Calculated properties

PBE0 predicts that Ti4PdPt3Sn3Si (R3m, #160) (remark: doubtful: it includes the strain energy of another functional's geometry) has a ΔH_mix relative to Ti4PdPt3Sn4 (P-43m) and Ti4PdPt3Si4 (P-43m) of 17.17 meV atom⁻¹.